## a-InZnO (In:Zn = 1:1), Zn atom (neighbours O at 1.88, 1.90 and 1.91 Å; nearest metal Zn at 2.70 Å; 2.88 Å from the defect) at interstitial H (charge +1; as a hydroxyl; nearest metals Zn at 2.5 Å, Zn at 2.5 Å, In at 2.6 Å, Zn at 2.9 Å and Zn at 2.9 Å)
DFT (r2SCAN) results
remark: not checked against measurements; a learned potential made the glass; without the cell's charged background, about 0.2 eV higher per unit of positive charge; with the core hole its sign may differ
Zn 1s binding energy shift in the initial-state approximation, relative to the Zn mean in the pristine film: 1.00 eV
initial-state ΔBE(Zn 1s) vs. the same atom without the defect: 0.41 eV

## a-GaZnO (Ga:Zn = 1:5), Zn atom (bonded to 4 O; 3.63 Å from the defect) at an O vacancy holding two H (charge 0; as two H on metals; the missing O was bonded to 1 Ga and 3 Zn; nearest metals Ga at 1.6 Å, Zn at 2.1 Å, Zn at 2.2 Å, Zn at 3.0 Å and Zn at 3.5 Å)
DFT (r2SCAN) results
remark: not checked against measurements; a learned potential made the glass; includes a lasting rearrangement of the glass; with the core hole its sign may differ
Zn 1s binding energy shift in the initial-state approximation, relative to the Zn mean in the pristine film: -0.12 eV
initial-state ΔBE(Zn 1s) vs. the same atom without the defect: 0.08 eV

## non-crystalline In–Ga–Zn oxide with [In]:[Ga]:[Zn] = 1:3:2, Zn atom (bonded to 3 O; to 4 O without the defect; 1.77 Å from the defect) at an O vacancy (charge 0; the missing O was bonded to 1 In and 2 Zn; nearest metals Zn at 1.8 Å, In at 1.8 Å, Zn at 1.8 Å, In at 3.4 Å and In at 3.4 Å)
DFT (r2SCAN) results
remark: not checked against measurements; a learned potential made the glass; with the core hole its sign may differ
Zn 1s binding energy shift in the initial-state approximation, relative to the Zn mean in the pristine film: 0.73 eV
initial-state ΔBE(Zn 1s) vs. the same atom without the defect: 0.87 eV

## amorphous In-Zn oxide (In:Zn = 1:2), Zn atom (bonded to 4 O; 3.55 Å from the defect) at an O vacancy (charge +2; the missing O was bonded to 1 In and 3 Zn; nearest metals Zn at 2.5 Å, In at 2.8 Å, Zn at 2.9 Å, Zn at 3.0 Å and Zn at 3.1 Å)
DFT (r2SCAN) results
remark: not checked against measurements; a learned potential made the glass; without the cell's charged background, about 0.2 eV higher per unit of positive charge; with the core hole its sign may differ
Zn 1s binding energy shift in the initial-state approximation, relative to the Zn mean in the pristine film: -0.44 eV
initial-state ΔBE(Zn 1s) vs. the same atom without the defect: 0.00 eV